First-principles data

- Ce$_{2}$Ta$_{2}$C$_{3}$ (C2/m), (101) surface: DFT-r2SCAN work function φ 3.2 eV
- Zr$_{5}$Pt$_{2}$In$_{4}$ (Pbam), (201) surface: DFT-r2SCAN work function φ 3.5 eV
- HfTiGa4 (I-4m2), (118) surface: DFT-r2SCAN work function φ 4.2 eV
- RhCuAl2 (Cmme), (111) surface: DFT-r2SCAN work function φ 4.4 eV
- Ni5Be6 (Immm), (112) surface, no spin: DFT-r2SCAN work function φ 4.6 eV
- Y$_{5}$Rh$_{4}$ (Pnma), (010) surface: DFT-r2SCAN work function φ 3.7 eV
- CsCl-type RhIn, (221) surface: r2SCAN+rVV10 work function φ 4.5 eV
- PdAu$_{2}$ (Immm), (010) surface: DFT-r2SCAN work function φ 5.2 eV